First-principles data

## α-cristobalite SiO2(101) with a single-silanol density of 4.9 nm⁻², band of the torsion of OH bonded to Si (mixed with the bend of MoH bonded to two N and O; the highest in wavenumber of 3 such; one mode per cell) at the reacting site after the step O-Mo(NMe2)3* → O-MoH(NMe2)2* + MeN=CH2 (earlier: Mo(NMe2)4 binds at O-H and loses NMe2 as HNMe2), cell area 1.6 nm²
r²SCAN+rVV10 results
remark: such values missed their lab check in r2SCAN+rVV10; the product may have lower forms
harmonic wavenumber: 630 cm-1
harmonic wavenumber with D in place of H: 451 cm-1